Calculations on an O atom (bonded to 1 In and 3 Zn at 1.90 to 2.16 Å) in a-In-Zn-O (cation ratio In:Zn = 1:1) (quenched, defect-free, sample ID 6) with HSE06 on r²SCAN geometries (remark: such values missed their lab check; a learned potential made the glass) yield a ¹⁷O C_Q of 3.25 MHz.

Calculations on an O atom (neighbours Ga at 1.88 Å (which has 4 O), Ga at 1.91 Å (4 O), In at 2.30 Å (6 O), In at 2.34 Å (6 O); 3.99 Å from the defect) at an O vacancy holding one H (charge +1; as H on metal; the missing O was bonded to 3 In and 1 Ga; nearest metals In at 2.2 Å, In at 2.2 Å, In at 2.2 Å, Ga at 2.3 Å and Ga at 4.0 Å) in a-In-Ga-O (cation ratio In:Ga = 2:1) with HSE06 on r²SCAN geometries (remark: such values missed their lab check; a learned potential made the glass) yield a ¹⁷O C_Q of -4.05 MHz and an asymmetry parameter η of the electric field gradient tensor of 0.22.

With LAK on r²SCAN geometries, we obtain for an O atom (bonded to 1 Ga and 3 Zn; 2.65 Å from the defect) at an O vacancy holding one H (charge -1; as H on metal; the missing O was bonded to 2 Ga and 1 Zn; nearest metals Ga at 1.4 Å, Ga at 2.0 Å, Zn at 2.0 Å, Ga at 3.3 Å and Ga at 3.5 Å) in a-Ga-Zn-O (cation ratio Ga:Zn = 1:1) (remark: such values missed their lab check; a learned potential made the glass; metals trap two of the electrons; includes a lasting rearrangement of the glass) a ¹⁷O C_Q of 2.01 MHz.

Calculations on an O atom (bonded to 2 In, 1 Ga and 1 Zn; 3.46 Å from the defect) at an O vacancy (charge +2; the missing O was bonded to 2 In and 1 Ga; nearest metals Ga at 1.8 Å, In at 2.4 Å, In at 2.6 Å, Zn at 3.2 Å and In at 3.5 Å) in non-crystalline In–Ga–Zn oxide with [In]:[Ga]:[Zn] = 5:1:6 with HSE06 on r²SCAN geometries (remark: such values missed their lab check; a learned potential made the glass) yield a ¹⁷O C_Q of -2.05 MHz.